Simulation summary

1. ReMoAu10 (Imm2): PBEsol+DMFT highest long-lived on-site d-electron moment in the paramagnetic (PM) phase 1.533 μ_B, max. d-shell μ_inst 2.356 μ_B
2. LaZnGa3 (P2_1/m): BEEF-vdW electronic density of states near the Fermi level (within about 0.2 eV) 0.341 states/eV per atom
3. UCrO4 (P21/c), (001) surface, 10.7 Å film: PBEsol+U E_vac − E_CBM 3.18 eV
4. Ru2Ni3PtAl6 (P4/mmm), Ge substituting for Al (site 1 of 3), 4.17% Ge: r2SCAN+SOC electronic density of states near the Fermi level (within about 0.4 eV) 0.367 states/eV per atom
5. Co7Rh (Imm2): r²SCAN electronic density of states near the Fermi level (within about 0.4 eV) 0.846 states/eV per atom, degree of spin polarisation around EF -65.97 %, largest atomic spin magnetic moment 1.941 μ_B
6. Ba2CdAsBi (Cmc2_1), Ge substituting for As (GeAs), substituted fraction x = 1/6: AM05 (remark: doubtful: it includes the strain energy of another functional's geometry) energy of substitution 1.55 eV
7. Ba2CaMgN8 (C2): GGA-PBEsol (remark: doubtful: the cell and its end members may not have kept one structure) mixing enthalpy with respect to C2 BaCaN4 and C2 BaMgN4 29.46 meV per atom
8. LaAu5 (P6/mmm), Zn substituting for Au (ZnAu) (6-fold site), 3.33% Zn doping: r2SCAN+D4 electronic density of states near the Fermi level (within about 0.4 eV) 0.524 states/eV per atom
9. Bi3SeS3 (P2_1/m): GGA-PBEsol cell volume per atom 28.0 Å³ per atom
10. Hf3PdNi2Al3 (P-62m), (10-10) surface, 18.0 Å film: HSE12 electron work function 4.01 eV
11. BaFeO6I (P312), neutral vacant O site (VO), 27-atom supercell: r2SCAN+rVV10 (remark: not the ground state) theoretical largest Eg near the Fermi energy 1.113 eV, theoretical E_gap (HOMO-LUMO) 1.113 eV
12. Ni3PtO8 (P-3m1): rev-vdW-DF2 ΔHf -0.78 eV/atom
13. TaSiP (P4/nmm), (100)-oriented surface, 5.1 Å thick: r²SCAN electronic density of states near the Fermi level (within about 0.2 eV) 0.754 states/eV per atom
14. Sc4AsTe4 (I4/m): PET-OMAD-S (machine-learned potential) bulk modulus B 55 GPa
15. Sn5Ge3Si4 (Pm), Ga substituting for Si (GaSi) (next to 2 Ge and 2 Si), substituted fraction x = 1/8: r2SCAN+SOC electronic density of states near the Fermi level (within about 0.4 eV) 0.130 states/eV per atom
16. Nb2In5 (P4/mbm), (100)-oriented surface, 15.0 Å thick: HSE (remark: doubtful: it includes the strain energy of another functional's geometry) surface energy σ 1.45 J/m²
17. Li2HgSnTe4 (I-42m): r2SCANh theoretical largest Eg near the Fermi energy 1.312 eV, theoretical E_gap (HOMO-LUMO) 1.312 eV
18. HfTaGa (Ima2): r²SCAN unit-cell edge length a 5.161 Å, unit-cell parameter b 6.470 Å, length of lattice vector c 6.463 Å, mass density 13.21 g/cm3, mean NN distance 2.694 Å, Ga–neighbour distance averaged over the 10 closest atoms 2.729 Å
19. Hf3CoGe2 (Pnma): r²SCAN theoretical bandgap energy 0.00 eV
20. RbTmO2 (R-3m): PBEsol+SOC theoretical bandgap energy 0.00 eV
21. PdSnSe3, sheet: GGA-PBEsol (remark: doubtful: the average over energy may be far from the value at the Fermi level itself, and can even change the other way) electronic density of states near the Fermi level (within about 0.4 eV) 0.405 states/eV per atom
22. CePdP (P63/mmc), (11-20) surface, 6.2 Å film: GGA-PBEsol theoretical bandgap energy 0.00 eV
23. VMo2 (Cmcm), neutral vacant vanadium site (Va(V)), in the molybdenum-rich limit, using a cell of 36 atoms: HSE (remark: doubtful: it includes the strain energy of another functional's geometry) formation energy 4.12 eV
24. MgY2 (Cmcm), (001)-oriented surface, 10.8 Å thick: SG4 (remark: doubtful: it includes the strain energy of another functional's geometry) surface energy σ 1.07 J/m²
25. HfZr3Nb (P-1): r2SCAN+SOC (remark: doubtful: it includes the strain energy of another functional's geometry) ΔHf 0.07 eV/atom
26. Ba2BiTaO6 (R-3), Pd substituting for Bi (PdBi), substituted fraction x = 1/4: r²SCAN (remark: doubtful: the moment doesn't fit the electron count, so bands are partly filled on this k-mesh) total spin moment per cell 1.75 μ_B, largest atomic spin magnetic moment 1.257 μ_B
27. SrGa5 (P6/mmm), (11-20)-oriented surface, 9.1 Å thick: GGA-PBEsol electron work function 3.46 eV
28. β-GaS (P6_3/mmc), Ru substituting for S (RuS), substituted fraction x = 1/16: r2SCAN+rVV10 total spin moment per cell 2 μ_B, largest atomic spin magnetic moment 1.756 μ_B
29. CuO2Br (R-3m), (11-20)-oriented surface, 6.3 Å thick: r²SCAN magnetization M 0.27 μB per atom
30. AuAg14Bi (Amm2), neutral vacant Ag site (VAg) (site 1 of 7), 32-atom supercell: r2SCAN+SOC electronic density of states near the Fermi level (within about 0.4 eV) 0.287 states/eV per atom
31. Zr2In3 (P4/m): GGA-PBEsol electronic density of states near the Fermi level (within about 0.4 eV) 0.497 states/eV per atom
32. Nb2WS5Se (Cm), neutral vacant W site (VW), 36-atom supercell: mBEEF electronic density of states near the Fermi level (within about 0.4 eV) 0.535 states/eV per atom